Computed values

monoclinic Cs₃KAu₂AsP (Pm)
functional: GGA-PBEsol
lowest optical phonon frequency at Γ (imaginary shown as negative): 36.49 cm^-1

Ag2CuSiSSe3 (Cm)
functional: PET-OMat-S (machine-learned potential)
lowest optical phonon frequency at Γ (imaginary shown as negative): 40.89 cm^-1

SrZnGa (Imm2)
functional: GGA-PBEsol
lowest optical phonon frequency at Γ (imaginary shown as negative): 59.74 cm^-1
λ_ep: 0.448
electronic MFP λ_e (T = 300 K): 5.445 nm

orthorhombic TiMoGe₂Si₂ (Amm2), under uniaxial strain of -1% in the [001] direction
functional: r²SCAN
lowest optical phonon frequency at Γ (imaginary shown as negative): 137.0 cm^-1

hexagonal indium tin antimonide (InSnSb) (P6₃mc), under uniaxial strain of +2.4% in the [0001] direction
functional: PET-OMAD-S (machine-learned potential)
lowest optical phonon frequency at Γ (imaginary shown as negative): 46.05 cm^-1

trigonal La₃As₂Bi (P3̄m1)
functional: MACE-MPA-0 (machine-learned potential)
lowest optical phonon frequency at Γ (imaginary shown as negative): 65.21 cm^-1

La4Cr4SeS (C2/m)
functional: GGA-PBEsol
remark: not the ground state; doubtful
lowest optical phonon frequency at Γ (imaginary shown as negative): 78.75 cm^-1

rhombohedral lithium lanthanum telluride (LiLaTe₂) (R3̄m)
functional: r2SCAN+D4
lowest optical phonon frequency at Γ (imaginary shown as negative): 88.45 cm^-1
one-third of the trace of the high-frequency dielectric tensor: 7.256
direction-averaged n(0): 2.694
n_e − n_o: -0.165

rhombohedral calcium rhenium fluoride (CaReF₆) (R3̄), under biaxial strain of -2% in the (112̄0) plane
functional: HSE06
lowest optical phonon frequency at Γ (imaginary shown as negative): 35.38 cm^-1

triclinic BaAg₂GeSSe₃ (P1), under uniaxial strain of -1% in the [100] direction
functional: PET-OMat-S (machine-learned potential)
lowest optical phonon frequency at Γ (imaginary shown as negative): 34.79 cm^-1

tetragonal NiCo₂Cd₃ intermetallic (P4/mmm), lattice parameters set to NiCo₂Al₃ values
functional: r²SCAN
remark: doubtful
lowest optical phonon frequency at Γ (imaginary shown as negative): -245.8 cm^-1

tetragonal CuBiOTe (P4/nmm)
functional: PET-MAD-S 1.6 (machine-learned potential)
lowest optical phonon frequency at Γ (imaginary shown as negative): 39.39 cm^-1

cubic MgHfFe₄ intermetallic (F4̄3m)
functional: PET-OMat-S (machine-learned potential)
lowest optical phonon frequency at Γ (imaginary shown as negative): 145.3 cm^-1

L21 NbCo₂Al
functional: HSE06
lowest optical phonon frequency at Γ (imaginary shown as negative): 213.8 cm^-1

trigonal Tl₂Ga₂S₃Te (P3m1)
functional: LDA
lowest optical phonon frequency at Γ (imaginary shown as negative): 14.82 cm^-1

hexagonal Ca₃As₂P (P6̄2m), under uniaxial strain of +0.75% in the [0001] direction
functional: r²SCAN
lowest optical phonon frequency at Γ (imaginary shown as negative): 92.29 cm^-1